HSE06-D3(BJ)//r²SCAN+rVV10 gives the reaction O-MoCl4* + H2O + H2O → O-MoCl3(OH)* + HCl + H2O (co-reactant's ligand exchange; following O-H* + MoCl5 → O-MoCl4* + HCl; the grafted Mo is bonded to one O of the surface) on SiO2(101) surface (α-cristobalite) bearing 4.9 OH/nm² as single silanols (1.63 nm² cell) (remark: not checked against measurements) a joint adsorption energy of the two molecules in the pre-reaction state, bound if negative of -1.34 eV, an overall reaction energy, from separated reactants to separated products of 0.15 eV, a reaction energy ΔE, separated reactants → adsorbed products (before desorption) of -0.65 eV and a total desorption energy of the two gaseous products of 0.80 eV.